{"formula": "Ti2MnFeRh2Al2", "sg": "P-4m2, #115", "xc": "DFT (r2SCAN)", "volume [A^3/atom]": 13}
{"formula": "Nd3BeCrS7", "sg": "P63, #173", "xc": "hybrid DFT (HSE06)", "remark": "4f levels left out", "calculated VBM–CBM gap [eV]": 2.1}
{"formula": "Hf3AuC", "sg": "Pm-3m, #221", "xc": "DFT (r2SCAN)", "bandgap calculated with spin–orbit coupling (SOC) [eV]": 0.00}
{"formula": "Ba4PuRu3O12", "sg": "R-3m, #166", "xc": "hybrid DFT (HSE06)", "calculated minimum direct band gap [eV]": 1.17}
{"formula": "La2Mg", "sg": "I4/mmm, #139", "xc": "DFT (r2SCAN)", "intensity reflection coefficient at 450 nm [%]": 61, "intensity reflection coefficient at 550 nm [%]": 66, "intensity reflection coefficient at 633 nm [%]": 64, "intensity reflection coefficient at 650 nm [%]": 63}
{"formula": "Cs4Y3NpSe8", "sg": "R-3m, #166", "xc": "r2SCAN+rVV10", "net magnetization [T]": 0.090}
{"formula": "HfZrRhZn", "sg": "P4mm, #99", "xc": "DFT (r2SCAN)", "volume [A^3/atom]": 18}
{"formula": "La3Sn7", "sg": "Cmmm, #65", "xc": "DFT (r2SCAN)", "remark": "metallic, and in good metals electrons carry most of the heat", "Wiedemann–Franz electronic thermal conductivity at 300 K [W/(m·K)]": 8.8, "Pugh's ratio B/G": 1.85, "longitudinal wave velocity [km/s]": 3.63, "vt [km/s]": 2.03, "mean sound speed [km/s]": 2.26, "Debye temperature θD [K]": 219, "minimum lattice thermal conductivity κ_min [W/(m·K)]": 0.45}